gaseous ScBr2(NH2)⁺, doublet, cation of: amidodibromoscandium; ωB97X-D3(BJ); length of the shortest bond between central Sc and ligand Br: 2.351 Å; maximum centre-to-ligand Sc–Br distance: 2.369 Å; d(Sc–N): 2.171 Å; angle Br-Sc-Br: 120 deg; minimum Br-Sc-N angle: 86 deg; maximum Br–Sc–N valence angle: 107 deg